Ba8Mg (I4/mmm), (100) surface, 14.2 Å film by DFT (PBEsol) => work function 2.42 eV
PbSn₂Cd₃As₃Sb₃ (No. 8) by DFT (r2SCAN) => theoretical band gap 0.00 eV
Pb₃Sn (No. 122) by PBEsol+SOC => volume 30.4 Å³/atom
V₈NbHf₃ (No. 8), neutral Hᵢ defect, 36-atom cell, from the pure elements by BEEF-vdW (remark: doubtful: it includes the strain energy of another functional's geometry) => defect formation energy -0.50 eV
Ni₂Ge₃O₈ (No. 12), (100) surface, 9.4 Å film by DFT-LDA (remark: doubtful: it includes the strain energy of another functional's geometry) => surface energy 0.64 J/m2
USiS (P4/nmm), neutral Si vacancy, 24-atom cell by DFT (PBEsol) => density of states within about 0.4 eV of the Fermi level 1.732 states/eV per atom, spin polarisation near the Fermi level 51.11 %, net spin moment of the cell 13.69 μB, largest spin moment on one atom 1.444 μB
Ga₅Rh₂ (No. 15), (001) surface, 10.7 Å film by DFT (PBEsol) => surface energy 1.35 J/m2
CdCs₂AsH (No. 11) by DFT-LDA (remark: doubtful: it includes the strain energy of another functional's geometry) => energy of formation -0.35 eV/atom
VRh2Ga (I4/mmm) by DFT (PBEsol) => elastic constant C12 208.2 GPa, elastic constant C13 199.0 GPa, elastic constant C33 330.2 GPa, elastic constant C44 89.60 GPa, largest spin moment on one atom 0.213 μB, Poisson's ratio (Hill average) 0.345
ZnCuAs (No. 164), (0001) surface, 7.2 Å film by WC => work function 5.11 eV
LaPdGeP (P4/nmm), (100) surface, 12.5 Å film by r2SCAN+SOC => work function 3.77 eV
NiCo₃Hf₂Si₄ (No. 115), Ta_Hf defect, 1 in 8 by MACE-MPA-0 (machine-learned potential) => substitution energy 1.39 eV